PET-OMat-S (machine-learned potential) gives tetragonal PtRh4Ti5 (P4/mmm, no. 123) a lowest optical-branch frequency at the BZ center (negative for an imaginary mode) of 46.40 cm⁻¹. MACE-MPA-0 (machine-learned potential) gives tetragonal Ba2IrO4 (I4/mmm, no. 139) ([110] axis strained uniaxially by -1%) a strain energy of 0.647 meV/atom and a σ (uniaxial, tension positive) of -1.307 GPa. r2SCAN+rVV10 gives monoclinic tritin tetraoxide (P21/c, no. 14) ([001] axis strained uniaxially by +1%) an a-axis lattice constant of 8.127 angstrom, a lattice parameter b of 4.813 angstrom, a cell length c of 5.805 angstrom, a ρ_calc of 6.163 g/cm3, a mean distance to the closest neighbouring atom of 2.068 angstrom and a d_min(O–first shell) of 2.066 angstrom. HSE06 predicts that cubic Cs2HgTe (Fm-3m, no. 225) has a calculated electronic band gap of 2.44 eV. LDA gives hexagonal Fe3GaSi2 (P6/mmm, no. 191) (ε_biax = -1.6% in the (0001) plane) a DOS near E_F (about ±0.4 eV) of 0.552 states/eV per atom and a largest local magnetic moment (spin contribution) of 1.448 μ_B. HSE06 predicts that LaAu2GeSi (I4mm) has a DOS near E_F (about ±0.2 eV) of 0.231 states/eV per atom, a G_H of 52.92 GPa, a polycrystalline Young's modulus (Hill) of 136.4 GPa, a c11 of 179.1 GPa, a c12 of 49.18 GPa and a c13 of 86.77 GPa. PBEsol gives tetragonal GaInNa2Te4 (I-42m, no. 121) (remark: doubtful) a static dielectric constant κ of 9.5. GW (G0W0 from r2SCAN) predicts that Si7Ge9 (P3m1) has a calculated electronic band gap of 0.70 eV.